Calculations on Cs₃I₁₂Pb₄Rb (Pm) with HSE (remark: doubtful: it includes the strain energy of another functional's geometry) yield an excess enthalpy over a mechanical mixture of Pnma CsPbI₃ and Pnma RbPbI₃ of -0.092 meV/atom.